DFT results

Crystal	Symmetry	Theory	Remark	Result
rhombohedral AgCo₂SeCl₃	R-3m, rhombohedral	r2SCAN	the magnetic order is undecided	magnetic moment 0.00 μB per atom
rhombohedral SrCa₄O₅	R-3m, rhombohedral	r2SCAN	-	calculated min. direct gap 4.31 eV